{"compound": "SnCu2MgTeSe3", "space_group": "Cm, No. 8", "method": "r²SCAN", "remark": "doubtful: the gap is so narrow that the bands may be inverted", "hole eff. mass (directional harmonic avg.) [m0]": 0.177}
{"compound": "In2Bi2Sr3BaS10", "space_group": "Cm, No. 8", "method": "r²SCAN", "hole eff. mass (directional harmonic avg.) [m0]": 0.747, "largest normal-mode wavenumber at the simulation cell's Brillouin-zone center [cm-1]": 356.1, "mixing energy relative to Ba2BiInS5 and Sr2BiInS5 in the Cmc21 structure [meV per atom]": 1.163}
{"compound": "Ca6SSe5", "space_group": "C2/m", "method": "LDA", "hole eff. mass (directional harmonic avg.) [m0]": 0.369}
{"compound": "NbTa3N4O4", "space_group": "Cm, No. 8", "method": "r²SCAN", "remark": "doubtful", "hole eff. mass (directional harmonic avg.) [m0]": 1.189}
{"compound": "Pb5S4Se", "space_group": "I4/mmm, No. 139", "method": "r²SCAN", "hole eff. mass (directional harmonic avg.) [m0]": 0.151}
{"compound": "TlK2RbI4", "space_group": "P2/m, No. 10", "method": "r²SCAN", "remark": "doubtful: two programs disagree under PBEsol", "hole eff. mass (directional harmonic avg.) [m0]": 2.079}
{"compound": "K2AgIrCl6", "space_group": "P-3m1", "method": "SCAN", "hole eff. mass (directional harmonic avg.) [m0]": 1.997}
{"compound": "TaLiSe2", "space_group": "P-6m2, No. 187", "method": "r²SCAN", "hole eff. mass (directional harmonic avg.) [m0]": 0.822}
{"compound": "LiIrO2", "space_group": "P-3m1", "method": "r2SCAN+D3(BJ)-ATM", "remark": "doubtful", "hole eff. mass (directional harmonic avg.) [m0]": 1.940}
{"compound": "Pb2TeBrCl", "space_group": "C2/m, No. 12", "method": "rVV10", "hole eff. mass (directional harmonic avg.) [m0]": 0.878, "modulus of rigidity (Hill average) [GPa]": 11.17, "VRH Young's modulus [GPa]": 28.99, "largest normal-mode wavenumber at the simulation cell's Brillouin-zone center [cm-1]": 156.6, "mixing energy relative to Pb2TeBr2 and Pb2TeCl2 in the R-3m structure [meV per atom]": 1.913, "Poisson's ratio (Voigt–Reuss–Hill average)": 0.298}
{"compound": "HgZn3Se4", "space_group": "Cm, No. 8", "method": "r²SCAN", "hole eff. mass (directional harmonic avg.) [m0]": 0.259, "largest normal-mode wavenumber at the simulation cell's Brillouin-zone center [cm-1]": 214.4, "mixing energy relative to ZnSe and HgSe in the P63mc structure [meV per atom]": 20.36}
{"compound": "Na2Be2SbAs", "space_group": "P-6m2", "system": "1 + 1 superlattice", "method": "r2SCAN+D3(BJ)", "hole eff. mass (directional harmonic avg.) [m0]": 0.306, "largest normal-mode wavenumber at the simulation cell's Brillouin-zone center [cm-1]": 629.6}
{"compound": "GaAlNi4Hf4Sb2", "space_group": "I-4, No. 82", "method": "r²SCAN", "remark": "doubtful", "hole eff. mass (directional harmonic avg.) [m0]": 0.628}
{"compound": "AlInBP3", "space_group": "Pmn2_1, No. 31", "method": "GGA-PBEsol", "hole eff. mass (directional harmonic avg.) [m0]": 0.286, "modulus of rigidity (Hill average) [GPa]": 52.66, "VRH Young's modulus [GPa]": 132.5, "Poisson's ratio (Voigt–Reuss–Hill average)": 0.258, "HV (empirical estimate) [GPa]": 7.951}
{"compound": "CuRbS", "space_group": "P6_3/mmc, No. 194", "method": "vdW-DF-cx", "hole eff. mass (directional harmonic avg.) [m0]": 0.292}
{"compound": "Ge4SSeTe2", "space_group": "Pm, No. 6", "method": "r2SCAN+rVV10", "hole eff. mass (directional harmonic avg.) [m0]": 0.956}
{"compound": "SbBiTeSe2", "space_group": "Cm, No. 8", "method": "rVV10", "remark": "doubtful", "hole eff. mass (directional harmonic avg.) [m0]": 0.213}
{"compound": "InAl2As2Bi", "space_group": "P3m1, No. 156", "method": "mTASK", "hole eff. mass (directional harmonic avg.) [m0]": 0.170}
{"compound": "Tl2AgKO2", "space_group": "Cm, No. 8", "method": "r2SCAN+D3(BJ)-ATM", "hole eff. mass (directional harmonic avg.) [m0]": 1.115}
{"compound": "TiZrS2Se2", "space_group": "P3m1, No. 156", "method": "r2SCAN-L", "hole eff. mass (directional harmonic avg.) [m0]": 0.205}
{"compound": "Ba2HfOS3", "space_group": "Immm", "method": "optB88-vdW", "hole eff. mass (directional harmonic avg.) [m0]": 0.605}
{"compound": "GaPO2S2", "space_group": "P1, No. 1", "method": "GGA-PBEsol", "hole eff. mass (directional harmonic avg.) [m0]": 1.134, "modulus of rigidity (Hill average) [GPa]": 18.57, "VRH Young's modulus [GPa]": 45.00, "Poisson's ratio (Voigt–Reuss–Hill average)": 0.212, "polycrystalline longitudinal sound velocity [km/s]": 4.194}
{"compound": "KAgMgS2", "space_group": "P2/c", "method": "AM05", "remark": "doubtful", "hole eff. mass (directional harmonic avg.) [m0]": 0.631}
{"compound": "Hg2Cd5S6Se", "space_group": "Imm2, No. 44", "method": "GGA-PBEsol", "remark": "doubtful: the gap is so narrow that the bands may be inverted", "hole eff. mass (directional harmonic avg.) [m0]": 0.153}
{"compound": "MnCaCs2Br6", "space_group": "P-3m1, No. 164", "method": "r2SCAN+rVV10", "hole eff. mass (directional harmonic avg.) [m0]": 4.064, "maximum local spin moment [Bohr magnetons]": 4.595}
{"compound": "Zn2HgMgSe4", "space_group": "I-42m, No. 121", "method": "AK13", "hole eff. mass (directional harmonic avg.) [m0]": 0.488}
{"compound": "Li2Rb3I5", "space_group": "Immm, No. 71", "method": "r2SCAN+D3(BJ)", "hole eff. mass (directional harmonic avg.) [m0]": 0.971}
{"compound": "Ca2BN2Cl", "space_group": "R-3m", "method": "r²SCAN", "remark": "doubtful", "hole eff. mass (directional harmonic avg.) [m0]": 4.402}
{"compound": "SbInF6", "space_group": "R-3, No. 148", "method": "EV93", "remark": "doubtful", "hole eff. mass (directional harmonic avg.) [m0]": 1.690}
{"compound": "CuSrLiCl5F", "space_group": "P1, No. 1", "method": "HISS", "remark": "doubtful", "hole eff. mass (directional harmonic avg.) [m0]": 1.401}
{"compound": "BiBaNa", "space_group": "F-43m, No. 216", "method": "vdW-DF-C09", "hole eff. mass (directional harmonic avg.) [m0]": 1.678, "modulus of rigidity (Hill average) [GPa]": 8.23, "VRH Young's modulus [GPa]": 22.10, "elastic modulus C11 [GPa]": 38.95, "elastic modulus C12 [GPa]": 15.58}
{"compound": "PbMg2GeN4", "space_group": "Pmn2_1, No. 31", "method": "GGA-PBEsol", "remark": "doubtful", "hole eff. mass (directional harmonic avg.) [m0]": 0.531}